the gas-phase reaction Mo(CO)5 + Si(OH)2(OSiH3)2 → MoH(OSi(OH)(OSiH3)2)(CO)5 (second reactant: a molecular model of a geminal silanol; surface modeled: silica) was studied in transition-state theory with Eckart tunneling on PBE0-D3(BJ)//ωB97X-D3(BJ) (remark: not checked against measurements), where its log10 of the bimolecular rate constant in cm³/(molecule·s) at 100 °C (high-pressure limit) equals -25.9, its log10 of the bimolecular rate constant in cm³/(molecule·s) at 200 °C (high-pressure limit) equals -23.9, its log10 of the bimolecular rate constant in cm³/(molecule·s) at 300 °C (high-pressure limit) equals -22.6 and its log10 of the bimolecular rate constant in cm³/(molecule·s) at 400 °C (high-pressure limit) equals -21.6. the O-site N dopant in amorphous InGaZnO (In/Ga/Zn = 3/1/2) (O site with d(O–Ga) = 1.85 Å, d(O–Zn) = 2.02, 2.05 Å and d(O–In) = 2.11 Å in the defect-free cell, εF at CBM, μ = ½E(N2) and ½E(O2)) was studied in r2SCAN (remark: a learned potential made the glass; not checked against measurements, and a related check on crystals missed; one site in one model), where its defect formation energy E^f[X^q] for q = -1 equals 4.36 eV. A Ga atom (bonded to 4 O; 2.99 Å from the defect) at an O vacancy holding one H (charge -1; as H on metal; the missing O was bonded to 3 In; nearest metals In at 1.7 Å, In at 2.1 Å, In at 2.3 Å, Ga at 3.0 Å and Zn at 3.1 Å) in amorphous indium gallium zinc oxide with an atomic ratio of In:Ga:Zn = 4:2:3 was studied in r2SCAN (remark: such values missed their lab check; a learned potential made the glass; it may ionize in a larger cell; metals trap two of the electrons, and in HSE06 such forms are almost never as stable as charge +1), where its ⁷¹Ga quadrupole coupling constant (C_Q) equals 6.6 MHz and its asymmetry ηQ of the quadrupole coupling tensor equals 0.84. Within LAK + Boltzmann transport with a constant mean free path, Hg4Ni (Im-3m) (r2SCAN-optimized geometry) (remark: the same calculation in r2SCAN missed its lab check) is found to have an effective carrier density derived from the magnitude of the averaged Hall coefficient at 295 K of 0.828 ×10²² cm⁻³ and a Hall mobility per nm of mean free path at 295 K of 3.01 cm²/(V s).